Computed values

ωB97M-V//ωB97X-D3(BJ) predicts that gaseous GaMe2(NMe3) (name: dimethyl(trimethylamine)gallium) has a Ga 4p share of the orbital emptied by vertical ionization of 47 %, a Ga 4s share of the orbital emptied by vertical ionization of 22 %, a C 2p share of the orbital emptied by vertical ionization of 13 %, a H 1s share of the orbital emptied by vertical ionization of 6 %, a share of the orbital emptied by vertical ionization that lies outside the free atoms' occupied shells of 8 % and a root-mean-square radius of the orbital emptied by vertical ionization of 1.9 Å.
ωB97M-V//ωB97X-D3(BJ) predicts that gaseous GaMe(NMe2) (name: (dimethylamido)(methyl)gallium) has a Ga 4p share of the orbital emptied by vertical ionization of 38 %, a Ga 4s share of the orbital emptied by vertical ionization of 28 %, a C 2p share of the orbital emptied by vertical ionization of 16 %, a N 2p share of the orbital emptied by vertical ionization of 4 %, a share of the orbital emptied by vertical ionization that lies outside the free atoms' occupied shells of 7 % and a root-mean-square radius of the orbital emptied by vertical ionization of 1.8 Å.
ωB97M-V//ωB97X-D3(BJ) gives gaseous GaMe(NHtBu) (name: (tert-butylamido)(methyl)gallium) a Ga 4p share of the orbital emptied by vertical ionization of 34 %, a Ga 4s share of the orbital emptied by vertical ionization of 30 %, a C 2p share of the orbital emptied by vertical ionization of 14 %, a H 1s share of the orbital emptied by vertical ionization of 6 %, a N 2p share of the orbital emptied by vertical ionization of 4 % and a share of the orbital emptied by vertical ionization that lies outside the free atoms' occupied shells of 7 %.